crystal & space group & system & functional & remark & result & observed \\
\hline
ScAl3N4 & Amm2 & -1.6% uniaxial strain along [010] & DFT-r2SCAN & - & lattice parameter a 3.169 Å; unit-cell parameter b 6.287 Å; c-axis lattice parameter 9.112 Å; ρ 3.329 g cm⁻³; mean distance to the closest neighbouring atom 1.910 Å; shortest Sc nearest-neighbour distance 2.022 Å & - \\
SrSnS2 & P21/m & - & DFT-PBEsol & doubtful & static ε$_r$ 41.2 & - \\
InNbO4 & F-43m & on the lattice of YNbO4 & DFT-r2SCAN & - & softest optical mode frequency at q = 0 (negative if unstable) 141.0 cm-1; mean high-frequency relative permittivity 2.338; directionally averaged long-wavelength refractive index 1.529; double refraction (n$_e$ − n$_o$) 0.000 & - \\
Ag$_2$Mg$_2$In$_2$TeSe$_5$ & #1 & - & DFT-PBEsol & - & computed E$_{gap}$ 0.19 eV & - \\
MgSiO3 & Ibam & +1.12% shear strain between [001] and [010] & DFT-r2SCAN & - & computed minimum vertical band gap 5.380 eV & unstrained MgSiO3 (enstatite, Pbca): band gap = 8.8 eV (300 K, normal-incidence specular reflectance) \\
MgLu$_3$C & #221 & - & PET-OMAD-S (machine-learned potential) & - & ΔH$_f$ -0.27 eV per atom & - \\
CsBeAs & P4/nmm & - & GW (G0W0@PBE) & - & computed minimum vertical band gap 1.333 eV & - \\
Ag$_4$ZnCuAl$_2$ & #65 & - & vdW-DF-cx & - & computed E$_{gap}$ 0.00 eV & - \\
Mg$_2$Rh$_4$GaSi & #123 & - & DFT-r2SCAN & - & lattice parameter a 4.235 Å; c-axis lattice parameter 6.020 Å; ρ 8.583 g cm⁻³; mean distance to the closest neighbouring atom 2.584 Å & - \\
Pb$_2$Hg$_4$Se$_3$S$_3$ & #1 & +1% (001) biaxial strain & DFT-r2SCAN & - & cell volume per atom 29.8 Å^3/atom & - \\
Rb$_2$KAu$_3$Bi$_2$ & #166 & pressure: 3 GPa & DFT (LDA) & - & computed E$_{gap}$ 0.58 eV & - \\
InGaS2Te & Cc & - & DFT-PBEsol & - & static ε$_r$ 12.4 & - \\
RbNa$_2$SbO$_4$ & #121 & - & DFT-r2SCAN & doubtful & orientationally averaged effective hole mass (harmonic average) 3.483 mₑ & - \\
CaCo$_2$Ge$_2$ & #139 & - & DFT-HSE06 & without LO-TO splitting & highest Γ-point phonon frequency 315 cm-1 & - \\
C15b Laves phase CaMgNi$_4$ & - & - & OFR2 & - & cell volume per atom 13.7 Å^3/atom & - \\
zincblende BP & - & -1.2% (111) biaxial strain & DFT-r2SCAN & - & energy difference ΔE with respect to the unstrained lattice 5.184 meV atom⁻¹; half-trace of the in-plane stress tensor (compression negative) -5.897 GPa & - \\
HfGaGe & #74 & - & SG4 & doubtful: it relaxed to a cell whose proportions differ from the given one's by over 8% & ΔH$_f$ -0.24 eV per atom & - \\
ordered AlP$_{0.8}$As$_{0.2}$ & #119 & pressure: 2 GPa & DFT-r2SCAN & - & cell volume per atom 20.5 Å^3/atom & - \\
Mg2La2Ag3AuAl2 & C2 & - & DFT-PBEsol & - & computed E$_{gap}$ 0.00 eV & - \\
LaTi$_2$Mn$_3$ & #123 & - & r²SCAN+SOC & doubtful & magnetization M 0.97 μB per atom & - \\
NiPdAg$_2$O$_4$ & #10 & +2% (001) biaxial strain & DFT-r2SCAN & - & energy difference ΔE with respect to the unstrained lattice 5.737 meV atom⁻¹; half-trace of the in-plane stress tensor (compression negative) 3.614 GPa & - \\
Mg$_2$SiGeSe$_6$ & #146 & - & BLYP & - & ΔH$_f$ -0.51 eV per atom & - \\
CsKBiF$_6$ & #156 & - & DFT (LDA) & - & computed E$_{gap}$ 0.00 eV & - \\
MoRuIrO$_6$ & #156 & (0001)-plane biaxial strain: +1%, cell clamped out of plane & revTPSS & - & average DOS within approximately ±0.2 eV of the Fermi level 0.257 states/eV per atom; DOS spin polarization near E$_F$ 0.10 %; highest spin magnetic moment among all atomic sites 1.657 Bohr magnetons & - \\